Formula, Symmetry, System, Method, Remark, Result
Cu, Fm-3m, "Mn-Ti complex formed by replacing two Cu atoms with one Mn and one Ti, supercell, N_sites = 108", r2SCAN, this method missed its lab check on indium's pairs in Cu and Ag, maximum binding energy among the configurations examined (attraction positive) 0.039 eV
Ru, P63/mmc, "Ti-P complex formed by replacing two Ru atoms with one Ti and one P, 96-site supercell, pair separation 2.78 Å, lattice-site separation 2.65 Å, 2 common host neighbors", PBEsol on rescaled r²SCAN geometries, "the same calculation in r2SCAN missed its lab check on indium's pairs in Cu and Ag; the interaction reaches far, so further shells and periodic images may matter", binding energy of the complex (positive if association is favoured) 0.203 eV
Mo, Im-3m, "complex of an interstitial H atom and a substitutional S_Mo defect, supercell, N_sites = 108", RPBE on rescaled r²SCAN geometries, not checked against measurements, maximum binding energy among the configurations examined (attraction positive) 0.458 eV